Computed values

Experiment gives KHS (B22, R-3m) a density of 1.71 g/cm³. GGA-PBEsol predicts that KHS (space group P1) has a lattice constant a of 5.066 Å, a lattice constant b of 5.066 Å, a lattice constant c of 5.528 Å, a density of 1.941 g/cm³, a mean distance to the nearest neighbour of 1.883 Å and a mean distance from S to its nearest neighbour of 2.138 Å.
r²SCAN gives hexagonal ordered Zr2Se0.5S0.5 (space group P-6m2, #187) an energy of formation of -1.13 eV per atom.
r²SCAN predicts that monoclinic Li2Tl2STe3 (space group C2, #5) (remark: doubtful) has a static permittivity of 13.9.
LDA gives Ta2CuAl (space group I4/mmm) a volume of 15.0 Å³ per atom.
GGA-PBEsol gives orthorhombic YRh2Ga2 (space group Fmmm, #69) a volume of 17.3 Å³ per atom.
MACE-MPA-0 (machine-learned potential) gives rhombohedral LiAgTa2O6 (space group R3, #146) an energy of formation of -2.50 eV per atom.
r²SCAN gives VPtGe (space group P21/m) an energy of formation of -0.44 eV per atom.
PBEsol+SOC predicts that cubic VZn3 (space group Fm-3m, #225) has a net moment of 0.56 μB per atom.